Simulation summary

- amorphous InGaZnO4 (cooled at 270 K/ps), In atom (bonded to 6 O at 2.07 to 2.55 Å), defect-free, quenched sample 3: r2SCAN with semicore states (remark: such values missed their lab check, which had only other elements; a learned potential made the glass; the sign means little, as η is near 1) ¹¹⁵In quadrupolar coupling constant C_Q 276 MHz